First-principles data

wurtzite Zn0.67Mg0.33O with Na on 4.17% of the cation sites and compensating vacancies on 2.08% of the O sites (zero stress, one Zn30Mg16Na2O47 SQS supercell, best unconstrained minimum-energy path found for switching 48 f.u.) was studied in r2SCAN+rVV10 (remark: not checked against measurements; its saddle is one of uniform reversal), where its switching barrier equals 38.2 meV per formula unit.